First-principles data

Crystal	Symmetry	Method	Formation energy [eV per atom]
La4PtGa12	Im-3m	DFT-r2SCAN	-0.7
C7H5F2NO	P21/c, #14	r²SCAN+rVV10	-0.4
Cs5GeAs3	Pnma, #62	r²SCAN+rVV10	-0.6
RbIrHCl6	Pm, #6	r²SCAN+rVV10	-1.0